Simulation summary

HSE06+SOC predicts that Cs2PuBr3Cl3 [P1] (remark: doubtful: it includes the strain energy of another functional's geometry) has a mixing energy relative to Cs2PuCl6 and Cs2PuBr6 in the P-3m1 structure of 2.482 meV/atom.